First-principles data

At the revTPSS level, the neutral As vacancy (site 1 of 3) in Al6PAs5 in P-4m2, No. 115 (48-atom cell) shows a largest spin moment on one atom of 0.056 μB.
According to HSE12s, Ag on the Cd site in cadmium germanium nitride in I-42d, No. 122 (6.25% Ag) has a calculated gap between filled and empty levels of 1.329 eV, a net spin moment of the cell of 1 μB and a largest spin moment on one atom of 0.334 μB.
At the HSE06 level, Ba on the La site in CuPdLaCa in Amm2, No. 38 (1 in 6) shows a density of states within about 0.4 eV of the Fermi level of 0.546 states/eV per atom.
At the EAM (force field) level, AlCu2Co2 in I4/mmm, No. 139 shows an elastic constant C44 of 85.30 GPa, a Poisson's ratio (Hill average) of 0.356, a longitudinal speed of sound in a polycrystal of 4.300 km/s, a transverse speed of sound in a polycrystal of 2.035 km/s and an elastic Debye temperature of 294.5 K.
According to PBEsol, Pd4LaCaGe2 in P-6m2, No. 187 has a density of states within about 0.4 eV of the Fermi level of 0.570 states/eV per atom.
At the PBEsol+DMFT level, the (010) surface of iron(II) tantalate in C2/m, No. 12 (3.8 Å film) shows a largest lasting moment of a d shell in the paramagnet of 3.841 μB and a largest instantaneous moment of a d shell of 3.866 μB.
According to HSE06, a (100) thin film of SnZr2 (about 8 Å thick, with Al for the outermost Sn) has a density of states within about 0.2 eV of the Fermi level of 0.996 states/eV per atom.
At the HSE06 level, the (001) surface of ordered Ta0.8Nb0.2C in I4/m, No. 87 (6.7 Å film) shows a density of states within about 0.2 eV of the Fermi level of 0.250 states/eV per atom.
According to PBEsol+D3, Pb3Ba5O8 in I4mm, No. 107 (remark: doubtful: it includes the strain energy of another functional's geometry) has an energy of formation of -2.15 eV per atom.
According to HSE12s, the (001) surface of Ba2AgO4 in I4/mmm (12.9 Å film) has a work function of 3.71 eV.
At the HISS level, the (100) surface of Al2ScSi in I-4m2, No. 119 (7.7 Å film) shows a work function of 3.81 eV.
According to HSE12, Pd on the Rh site in RhK4O5 in I4, No. 79 (1 in 4) has a calculated widest gap near the Fermi level of 1.973 eV, a calculated gap between filled and empty levels of 1.973 eV, a net spin moment of the cell of 11 μB and a largest spin moment on one atom of 1.347 μB.
According to HSE06, Au8Pt4La in I4/mmm, No. 139 has an energy of formation of -0.31 eV per atom.
At the HSE06 level, AlAgSiTe4 in I-4, No. 82 shows a lattice constant a of 6.162 Å, a lattice constant c of 11.43 Å, a density of 5.156 g/cm³, a mean distance to the nearest neighbour of 2.584 Å and a mean distance from Te to its 3 nearest neighbours of 2.659 Å.
According to r2SCAN, TiW in Cmme has an energy of formation of 0.04 eV per atom.
At the LDA level, OsKOBr4 in C2/m, No. 12 shows a density of states within about 0.2 eV of the Fermi level of 0.971 states/eV per atom, a spin polarisation near the Fermi level of -8.45 % and a largest spin moment on one atom of 0.168 μB.